| crystal | system | theory | remark | most negative stable charge state [e] |
|---|---|---|---|---|
| alpha-quartz SiO2 | defect pair of a carbon-for-oxygen substitution and a carbon-for-oxygen substitution | HSE | C_O–C_O(-4) may not be converged; shallow levels aren't counted | -4 |